Compound; Symmetry; Case; Functional; Remark; Perpendicular strain ε⊥ along the (112̄0) normal [%]
trigonal Cd5 Hg1 S3 Te3; #156; (112̄0) biaxial strain, ε = +2%; r2SCAN meta-GGA; -; -2.055
rhombohedral Ge1 Pt2 Si1 Ti2; #160; (112̄0) biaxial strain, ε = -1%; DFT (PBEsol); -; 0.857
4H-SiC; #186; (112̄0) biaxial strain, ε = +1%; DFT (PBEsol); -; -0.319
α-Si₃N₄; #159; (112̄0) biaxial strain, ε = -1%; DFT (PBEsol); -; 0.696
AuScSe2; P3m1; -1.2% biaxial strain in the (11-20) plane; DFT (PBEsol); -; 1.173
wurtzite AlSb; P63mc; +2.4% biaxial strain in the (11-20) plane; DFT (PBE); -; -1.288
InAlPSb; P3m1; +0.75% biaxial strain in the (11-20) plane; DFT (PBEsol); -; -0.524
trigonal CoCuIn₃ intermetallic; #156; (112̄0) biaxial strain, ε = +2%; DFT (PBE); -; -1.747
rhombohedral Cd₃Zn₂Se₅ (cadmium zinc selenide); #160; (112̄0) biaxial strain, ε = +0.5%; r2SCAN meta-GGA; -; -0.480
hexagonal TaNbC₂ (tantalum niobium carbide); #187; (112̄0) biaxial strain, ε = +2.4%; DFT (PBE); -; -1.413
trigonal Ba₂TiVS₆ (barium titanium vanadium sulfide); #164; (112̄0) biaxial strain, ε = -0.75%; DFT-LDA; -; 0.550
trigonal C1 Ge6 Si5; #156; (112̄0) biaxial strain, ε = -2.4%; DFT (PBEsol); -; 1.528
trigonal Sr₃ZrTi₂O₉ (strontium zirconium titanium oxide); #164; (112̄0) biaxial strain, ε = -1.5%; DFT (PBEsol); -; 1.065
trigonal Ge1 Si1; #156; (112̄0) biaxial strain, ε = -3%; DFT (PBEsol); -; 2.025
trigonal GaAl₅N₆ (gallium aluminum nitride); #157; (112̄0) biaxial strain, ε = +2%; DFT (PBE); -; -1.143
trigonal Ge1 Sn2 Te3; #164; (112̄0) biaxial strain, ε = +2%; DFT (PBEsol); -; -1.315
hexagonal AgAl₄ intermetallic; #187; (112̄0) biaxial strain, ε = +2%; DFT (PBEsol); -; -2.380
ZnCdSeTe; P3m1; -1% biaxial strain in the (11-20) plane; DFT (PBEsol); -; 1.013
hexagonal TiCo₆Ge₆ (titanium cobalt germanide); #191; (112̄0) biaxial strain, ε = -2.4%; DFT (PBEsol); -; 1.775
AlGaMgO4; R3m; +2.4% biaxial strain in the (11-20) plane; DFT (PBEsol); -; -2.341
corundum-type Mg₄Ta₂O₉; -; (112̄0) biaxial strain, ε = -1.2%; r2SCAN meta-GGA; -; 0.850
2H-GaP; -; (112̄0) biaxial strain, ε = +1.5%; DFT (PBEsol); -; -0.758
MgS; P63mc; -1.5% biaxial strain in the (11-20) plane; DFT (PBEsol); -; 1.727
trigonal InGa₃Al₂N₆ (indium gallium aluminum nitride); #156; (112̄0) biaxial strain, ε = +2%; DFT (PBEsol); -; -1.220
calcite-type MgCO₃; -; (112̄0) biaxial strain, ε = -1.5%; DFT (PBE); -; 0.792
rodolicoite (FePO₄); -; (112̄0) biaxial strain, ε = -1%; DFT (PBEsol); not the ground state; 0.496
In2NAs; R3m; +3% biaxial strain in the (11-20) plane; DFT (PBE); -; -2.672
hexagonal HfZrN₂ (hafnium zirconium nitride); #187; (112̄0) biaxial strain, ε = +1.5%; DFT (PBE); -; -0.779
w-BN; P63mc; +1.6% biaxial strain in the (11-20) plane; DFT (PBEsol); -; -0.313
HfZr2Ti3N6; P3m1; +1% biaxial strain in the (11-20) plane; DFT (PBE); -; -0.658
MgCdHgSe3; P3m1; -1.6% biaxial strain in the (11-20) plane; r2SCAN meta-GGA; -; 1.631
wurtzite ZnO; P63mc; -3% biaxial strain in the (11-20) plane; DFT (PBE); -; 3.430